{"compound": "zirconium substituting for titanium at the 180-degree domain wall on (100) in tetragonal PbTiO3", "system": "a and b fixed to the SrTiO3 lattice, q = 0, defect site (0.5, 0.5, 0.5) in the paraelectric reference cell, 65 Å² of wall per defect", "method": "HSE06 on r²SCAN+rVV10 geometries", "remark": "not checked against measurements", "binding energy of the defect to the domain wall, positive for attraction [eV]": 0.095, "magnitude of ΔE between the domains on either side of the wall [eV]": 0.001}
{"compound": "Mg in place of Zn at the 180° domain wall on (10-10) in wurtzite ZnO", "system": "the zigzag inversion boundary IDB*, charge 0, one defect per 101 Å² of wall", "method": "HSE06 on r²SCAN+rVV10 geometries", "remark": "not checked against measurements", "binding energy of the defect to the domain wall, positive for attraction [eV]": 0.015, "magnitude of ΔE between the domains on either side of the wall [eV]": 0.000}
{"compound": "Ga_Al substitutional defect at the 180° DW on (10-10) in wz-AlN", "system": "zigzag IDB* wall, defect charge q = 0, A_wall = 93 Å² per defect", "method": "PBEsol on r²SCAN+rVV10 geometries", "remark": "not checked against measurements", "binding energy of the defect to the domain wall, positive for attraction [eV]": 0.001, "magnitude of ΔE between the domains on either side of the wall [eV]": 0.000}
{"compound": "Sr in place of Al at the 180° domain wall on (11-20) in wurtzite AlN", "system": "the armchair inversion boundary, charge -1, one defect per 107 Å² of wall", "method": "HSE06 on r²SCAN+rVV10 geometries", "remark": "not checked against measurements; a deeper place may be missing; uncorrected for its images' field, which can attract the wall", "binding energy of the defect to the domain wall, positive for attraction [eV]": 0.059}
{"compound": "a vacancy of O at the 180° domain wall on (010) in polar orthorhombic (Pca21) Hf0.5Zr0.5O2", "system": "with the tetragonal pattern reversed and the polar layers in register, which is locally Pbca, cations ordered in planes that alternate along c, at +1% biaxial strain across the polar axis, charge 0, defect at (0.25, 0.25, 0.25) of the non-polar parent's cell, 4-fold O site, one defect per 53 Å² of wall", "method": "r²SCAN on r²SCAN+rVV10 geometries", "remark": "not checked against measurements", "binding energy of the defect to the domain wall, positive for attraction [eV]": 0.015, "magnitude of ΔE between the domains on either side of the wall [eV]": 0.017}
{"compound": "Y on the Hf sublattice paired with a missing O atom at the 180° ferroelectric domain wall on (010) in polar orthorhombic (Pca2₁) Hf0.5Zr0.5O2", "system": "with the tetragonal pattern reversed and the polar layers in register, which is locally Pbca, cations ordered in planes that alternate along c, charge +1, defect at (0, 0, 0) and (-0.25, -0.25, -0.25) of the non-polar parent's cell, 3-fold O site, one defect per 53 Å² of wall", "method": "r²SCAN on r²SCAN+rVV10 geometries", "remark": "not checked against measurements; uncorrected for its images' field, which can attract the wall", "binding energy of the defect to the domain wall, positive for attraction [eV]": -0.013, "magnitude of ΔE between the domains on either side of the wall [eV]": 0.697}
{"compound": "Lu_Ga substitutional defect at the 180° DW on (10-10) in wz-GaN", "system": "zigzag IDB* wall, defect charge q = 0, A_wall = 99 Å² per defect", "method": "HSE06 on r²SCAN+rVV10 geometries", "remark": "not checked against measurements", "binding energy of the defect to the domain wall, positive for attraction [eV]": 0.096, "magnitude of ΔE between the domains on either side of the wall [eV]": 0.000}
{"compound": "Al on the Zr sublattice paired with a missing O atom at the 180° ferroelectric domain wall on (010) in polar orthorhombic (Pca2₁) ZrO2", "system": "opposite sign of tetragonal distortion in the two domains, no polar-layer offset, local Pbca structure, defect of charge +1 at fractional coordinates (0, 0, 0) and (0.25, -0.25, 0.25) of the paraelectric parent, 3-coordinated oxygen site, wall area 54 Å² per defect", "method": "LDA on r²SCAN+rVV10 geometries", "remark": "not checked against measurements; uncorrected for its images' field, which can attract the wall", "binding energy of the defect to the domain wall, positive for attraction [eV]": -0.004, "magnitude of ΔE between the domains on either side of the wall [eV]": 0.001}
{"compound": "tin substituting for titanium at the 180-degree domain wall on (100) in tetragonal PbTiO3", "system": "a and b fixed to the SrTiO3 lattice, q = 0, defect site (0.5, 0.5, 0.5) in the paraelectric reference cell, 65 Å² of wall per defect", "method": "r²SCAN+rVV10", "remark": "not checked against measurements", "binding energy of the defect to the domain wall, positive for attraction [eV]": 0.115, "magnitude of ΔE between the domains on either side of the wall [eV]": 0.001}
{"compound": "vacancy on the O sublattice at the 180° ferroelectric domain wall on (010) in polar orthorhombic (Pca2₁) HfO2", "system": "3-coordinate O site, defect at (0.25, 0.75, 0.25) of the nonpolar prototype cell, charge state +2, one per 106 Å² of a wall that preserves the tetragonal pattern and polar-layer registry", "method": "r²SCAN on r²SCAN+rVV10 geometries", "remark": "not checked against measurements; a lower form on the path isn't counted; uncorrected for its images' field, which can attract the wall", "binding energy of the defect to the domain wall, positive for attraction [eV]": 0.325}
{"compound": "Al_Hf defect at the head-to-tail 90° (011) domain wall in Pca21 Hf0.5Zr0.5O2", "system": "a twin that exchanges b and c, by the operation (a,c,b), cations ordered in planes that alternate along a, charge -1, defect at (0, 0, 0) of the non-polar parent's cell, one defect per 75 Å² of wall", "method": "r²SCAN+rVV10", "remark": "not checked against measurements; the periodic cell distorts the wall's potential step; the wall slides freely from some places; uncorrected for its images' field, which can attract the wall", "binding energy of the defect to the domain wall, positive for attraction [eV]": 0.289}
{"compound": "Zr_Hf defect at the head-to-tail 90° (011) domain wall in Pca21 HfO2", "system": "twin operation (a,c,b) swapping the b and c axes, q = 0, defect position (0.5, 0.5, 0) in the non-polar parent cell, wall area per defect 74 Å²", "method": "LDA on r²SCAN+rVV10 geometries", "remark": "not checked against measurements", "binding energy of the defect to the domain wall, positive for attraction [eV]": 0.049, "magnitude of ΔE between the domains on either side of the wall [eV]": 0.001}
{"compound": "Zn_Al substitutional defect at the 180° DW on (11-20) in wz-AlN", "system": "inversion boundary with armchair structure, defects carrying charge -1, one in each 107 Å² of the wall plane", "method": "r²SCAN+rVV10", "remark": "not checked against measurements; uncorrected for its images' field, which can attract the wall", "binding energy of the defect to the domain wall, positive for attraction [eV]": 0.016, "magnitude of ΔE between the domains on either side of the wall [eV]": 0.000}
{"compound": "B in place of Ga paired with Sc in place of Ga at the 180° domain wall on (10-10) in wurtzite GaN", "system": "the zigzag inversion boundary IDB*, charge 0, defect at (0.333, 0.667, 0) and (-0.667, -0.333, 0) of the non-polar parent's cell, one defect per 99 Å² of wall", "method": "PBEsol on r²SCAN+rVV10 geometries", "remark": "not checked against measurements", "binding energy of the defect to the domain wall, positive for attraction [eV]": 0.249, "magnitude of ΔE between the domains on either side of the wall [eV]": 0.000}
{"compound": "Y on the Zr sublattice paired with a missing O atom at the 180° ferroelectric domain wall on (100) in polar orthorhombic (Pca2₁) ZrO2", "system": "with the tetragonal pattern reversed and the polar layers in register, charge +1, defect at (0, 0, 0) and (0.25, -0.25, 0.25) of the non-polar parent's cell, 3-fold O site, one defect per 51 Å² of wall", "method": "r²SCAN on r²SCAN+rVV10 geometries", "remark": "not checked against measurements; the defect changes its form as the wall passes; a layer can be half reversed, so the wall's places are only nominal; the wall slides freely from some places; the wall is held partway through a step, so it depends on the defects' spacing; uncorrected for its images' field, which can attract the wall", "binding energy of the defect to the domain wall, positive for attraction [eV]": 1.306}
{"compound": "180° domain wall on (110) in ferroelectric orthorhombic Pca2_1 Hf0.5Zr0.5O2 with N substituted for O at the wall", "system": "with the tetragonal pattern reversed and the polar layers in register, cations ordered in planes that alternate along c, charge -1, defect at (0.25, 0.25, 0.25) of the non-polar parent's cell, 4-fold O site, one defect per 74 Å² of wall", "method": "PBEsol on r²SCAN+rVV10 geometries", "remark": "not checked against measurements; uncorrected for its images' field, which can attract the wall", "binding energy of the defect to the domain wall, positive for attraction [eV]": -0.008, "magnitude of ΔE between the domains on either side of the wall [eV]": 0.024}
{"compound": "nitrogen vacancy point defect sitting on the 180° wall between polar domains, wall plane (10-10), in GaN with the wurtzite (B4) structure", "system": "zigzag IDB* wall, defect charge q = +3, A_wall = 99 Å² per defect", "method": "r²SCAN+rVV10", "remark": "not checked against measurements; uncorrected for its images' field, which can attract the wall", "binding energy of the defect to the domain wall, positive for attraction [eV]": 0.479, "magnitude of ΔE between the domains on either side of the wall [eV]": 0.000}
{"compound": "Ta_Al substitutional defect at the 180° DW on (10-10) in wz-AlN", "system": "zigzag IDB* wall, defect charge q = +2, A_wall = 185 Å² per defect", "method": "r²SCAN+rVV10", "remark": "not checked against measurements; uncorrected for its images' field, which can attract the wall", "binding energy of the defect to the domain wall, positive for attraction [eV]": 0.107, "magnitude of ΔE between the domains on either side of the wall [eV]": 0.000}
{"compound": "a vacancy of Ba at the 180° domain wall on (100) in tetragonal BaTiO3", "system": "with a and b clamped to SrTiO3, charge -2, defect at (0, 0, 0) of the non-polar parent's cell, one defect per 65 Å² of wall", "method": "HSE06 on r²SCAN+rVV10 geometries", "remark": "not checked against measurements; uncorrected for its images' field, which can attract the wall", "binding energy of the defect to the domain wall, positive for attraction [eV]": 0.014, "magnitude of ΔE between the domains on either side of the wall [eV]": 0.001}
{"compound": "Sc_Ga–Sc_Ga complex at the 180° (10-10) DW in wurtzite-phase GaN", "system": "{10-10} inversion domain boundary, IDB* structure, charge state q = 0, defect at (0.333, 0.667, 0) and (-0.333, 0.333, -0.5) in fractions of the nonpolar parent cell, defect coverage one per 99 Å²", "method": "PBEsol on r²SCAN+rVV10 geometries", "remark": "not checked against measurements", "binding energy of the defect to the domain wall, positive for attraction [eV]": 0.225, "magnitude of ΔE between the domains on either side of the wall [eV]": 0.000}
{"compound": "Si_Al–C_N complex at the 180° domain wall lying in the (11-20) plane of wurtzite AlN", "system": "armchair inversion DW, two-site defect carrying charge 0 at (0.333, 0.667, 0) and (-0.333, 0.333, 0) in the high-symmetry nonpolar cell, 1 per 107 Å² of DW", "method": "r²SCAN+rVV10", "remark": "not checked against measurements", "binding energy of the defect to the domain wall, positive for attraction [eV]": 0.036, "magnitude of ΔE between the domains on either side of the wall [eV]": 0.000}
{"compound": "Y_Al substitutional defect at the 180° DW on (21-30) in wz-AlN", "system": "IDB* inversion domain boundary, kinks every 2½ unit cells, wall step by motion of these kinks, defect charge 0, 1 defect per 123 Å² of wall", "method": "PBEsol on r²SCAN+rVV10 geometries", "remark": "not checked against measurements", "binding energy of the defect to the domain wall, positive for attraction [eV]": 0.100, "magnitude of ΔE between the domains on either side of the wall [eV]": 0.000}
{"compound": "180° domain wall on (010) in ferroelectric orthorhombic Pca2_1 ZrO2 with N substituted for O at the wall", "system": "-1 charge state, 3-coordinated O site, defect position (0.25, 0.75, 0.25) in the nonpolar parent cell, 1 defect/54 Å² of wall, tetragonal mode changing sign across the wall with polar layers in register, local Pbca structure", "method": "r²SCAN on r²SCAN+rVV10 geometries", "remark": "not checked against measurements; uncorrected for its images' field, which can attract the wall", "binding energy of the defect to the domain wall, positive for attraction [eV]": 0.058, "magnitude of ΔE between the domains on either side of the wall [eV]": 0.000}
{"compound": "180° domain wall on (010) in ferroelectric orthorhombic Pca2_1 Hf0.5Zr0.5O2 with W substituted for Hf at the wall", "system": "tetragonal displacement pattern kept, in-register polar layers, alternating cation planes normal to c, defect charge state +2, fractional position (0, 0, 0) in the nonpolar parent structure, one defect for every 53 Å² of wall", "method": "r²SCAN on r²SCAN+rVV10 geometries", "remark": "not checked against measurements; the wall slides freely from some places; uncorrected for its images' field, which can attract the wall", "binding energy of the defect to the domain wall, positive for attraction [eV]": 0.642}